Calculated properties

[rev-vdW-DF2] loss of one H atom from adsorbed CH₃CH₂CH₂CH₂ to the Rh(100) surface, leaving CH₃CH₂CHCH₂* and H* (remark: not checked against measurements): reaction energy (each species adsorbed separately) = -0.46 eV